First-principles data

rhombohedral InF3 [R-3c], +0.75% biaxial strain in the (0001) plane
functional: PET-OMat-S (machine-learned potential)
energy relative to the unstrained structure: 0.097 meV atom⁻¹
average in-plane normal stress (+ tensile, − compressive): 0.130 GPa

monoclinic Mg4Zr4CuPd7 [Cm]
functional: SevenNet-0 (machine-learned potential)
remark: without LO-TO splitting
maximum zone-center phonon frequency (no LO-TO splitting): 281 cm^-1

orthorhombic CoNiAgCu [Pmm2], -0.5% uniaxial strain along [001]
functional: r²SCAN
density of states within about 0.2 eV of the Fermi energy: 0.660 states/eV per atom
average electron speed at the Fermi level: 3.893 10⁵ m/s
spin polarization P close to the Fermi level: -58.42 %
largest atomic spin magnetic moment: 2.089 Bohr magnetons
orbital moment m_orb of the most strongly magnetic element: 0.095 Bohr magnetons
energy relative to the unstrained structure: 0.133 meV atom⁻¹

cubic BaRhSi [P2_13], -3% biaxial strain in the (110) plane, other dimensions held
functional: PBEsol
density of states within about 0.4 eV of the Fermi energy: 0.698 states/eV per atom
energy relative to the unstrained structure: 23.19 meV atom⁻¹
average in-plane normal stress (+ tensile, − compressive): -5.428 GPa

tetragonal FeIr4In3 [P4/mmm], on the lattice of FeIr4Al3
functional: r²SCAN+rVV10
theoretical bandgap: 0.0 eV

rhombohedral LiAl2NbO6 [R3]
functional: MACE-MPA-0 (machine-learned potential)
bulk modulus: 139 GPa

trigonal Cr4ZrSe8 [P-3m1], no spin
functional: r²SCAN
density of states within about 0.4 eV of the Fermi energy: 1.188 states/eV per atom

rhombohedral Pd3In2Sn3 [R-3m]
functional: SOGGA11
E_f: -0.3 eV atom⁻¹

tetragonal BaRhIrSn2 [I-4m2], +1.2% biaxial strain in the (100) plane
functional: HSE06
theoretical bandgap: 0.0 eV

monoclinic C2H12In2N2 [P2_1/c]
functional: r²SCAN+D3(BJ)
conduction-band effective mass: 0.88 m₀

orthorhombic V3B4 [Immm], -3% uniaxial strain along [001]
functional: PBEsol
density of states within about 0.2 eV of the Fermi energy: 0.399 states/eV per atom
energy relative to the unstrained structure: 15.75 meV atom⁻¹
applied uniaxial stress (σ > 0 for tension): -20.55 GPa

monoclinic MnVSe3 [P2_1/m], +0.75% biaxial strain in the (001) plane
functional: LDA
net magnetic moment μ: 0.0 Bohr magnetons per atom

orthorhombic MnCo2B4 [Immm]
functional: MACE-MPA-0 (machine-learned potential)
bulk modulus: 261 GPa

orthorhombic WMo3S6Se2 [Imm2]
functional: r²SCAN+D3(BJ)
directionally averaged hole effective mass (harmonic mean): 0.760 m₀

Mn4Co3Pd [P4/mmm]
functional: PET-OMat-S (machine-learned potential)
Hill shear modulus: 75.42 GPa
Young's modulus E in the Hill approximation: 200.3 GPa
elastic constant C11: 249.8 GPa
elastic constant C12: 135.9 GPa
elastic constant C13: 177.8 GPa
elastic constant C33: 296.3 GPa

hexagonal NbCo3B2 [P6/mmm]
functional: HSE06
theoretical bandgap: 0.0 eV

monoclinic Sr2CrNbO6 [C2/m], spins ferromagnetic
functional: RPA@r²SCAN
remark: doubtful: it includes the strain energy of another functional's geometry
E_f: -3.0 eV atom⁻¹

rhombohedral LaAlO3, +3.6% shear strain between [1-100] and [11-20]
functional: PBEsol
conduction-band effective mass: 0.65 m₀

monoclinic Cu4AlInS6 [Cm], +1% uniaxial strain along [001]
functional: r²SCAN
density of states within about 0.4 eV of the Fermi energy: 0.524 states/eV per atom
energy relative to the unstrained structure: 0.488 meV atom⁻¹
applied uniaxial stress (σ > 0 for tension): 0.789 GPa

monoclinic Sn4S3Te [C2/m]
functional: r²SCAN
mass per unit volume: 5.497 g/cm3
average nearest-neighbor distance: 2.864 Å
unit cell dimension a: 14.13 Å
unit-cell edge length b: 4.202 Å
c-axis length: 7.187 Å
β angle of the conventional unit cell: 98.48 deg

orthorhombic Mg2Pb3S4Se [Imm2]
functional: LDA
theoretical min. direct gap: 0.654 eV

monoclinic Rb4IrS4 [C2/m]
functional: TASK
remark: not the ground state
largest atomic spin magnetic moment: 1.579 Bohr magnetons

trigonal Ca2MnZnO2SeS [P3m1]
functional: PBEsol
largest atomic spin magnetic moment: 4.196 Bohr magnetons

monoclinic Zn4S2SeTe [Pm], -0.8% biaxial strain in the (001) plane
functional: Stillinger-Weber (force field)
energy relative to the unstrained structure: 1.385 meV atom⁻¹
average in-plane normal stress (+ tensile, − compressive): -1.224 GPa

rhombohedral CoAg3Al3 [R3m]
functional: v2-sregTM
density of states within about 0.2 eV of the Fermi energy: 0.344 states/eV per atom
largest atomic spin magnetic moment: 1.550 Bohr magnetons

orthorhombic Hf4C3Se [Cmmm]
functional: MACE-MPA-0 (machine-learned potential)
lowest q = 0 optical phonon frequency ν_opt (minus sign if imaginary): 62.63 cm^-1

bcc Ru
functional: GW (G0W0 from PBE)
density of states within about 0.2 eV of the Fermi energy: 2.008 states/eV per atom
average electron speed at the Fermi level: 3.511 10⁵ m/s

HgIn2O4 [Fd-3m]
functional: MACE-MPA-0 (machine-learned potential)
longitudinal sound speed in the polycrystalline material: 4.370 km/s
polycrystalline transverse sound velocity: 1.984 km/s
Debye characteristic temperature from elastic data: 270.5 K

triclinic CrPt4 [P-1], -1.2% biaxial strain in the (100) plane
functional: r²SCAN
density of states within about 0.4 eV of the Fermi energy: 1.104 states/eV per atom
largest atomic spin magnetic moment: 3.054 Bohr magnetons

rhombohedral Hf2ZrN2 [R3m]
functional: r²SCAN
unit cell dimension a: 3.219 Å
c-axis length: 23.45 Å
mass per unit volume: 11.28 g/cm3
average nearest-neighbor distance: 2.269 Å
shortest Zr–X distance (X in the first shell): 2.330 Å
maximum first-shell Zr–neighbour separation r_max: 2.330 Å

Co3Ge [Pm-3m]
functional: PBEsol
density of states within about 0.2 eV of the Fermi energy: 1.665 states/eV per atom
average electron speed at the Fermi level: 1.443 10⁵ m/s
spin polarization P close to the Fermi level: -56.44 %
Hill shear modulus: 85.74 GPa
Young's modulus E in the Hill approximation: 215.6 GPa
elastic constant C11: 227.8 GPa

rhombohedral Y3Co7Pt2 [R-3m]
functional: r²SCAN
remark: without LO-TO splitting
maximum zone-center phonon frequency (no LO-TO splitting): 260 cm^-1